ordered Ga0.75Al0.25N (No. 8), silicon-on-aluminum substitution, in the growth environment that most promotes this defect by r2SCAN with HSE06 band edges (remark: further charges may be stable) => defect formation energy with E_F halfway between the VBM and CBM -0.32 eV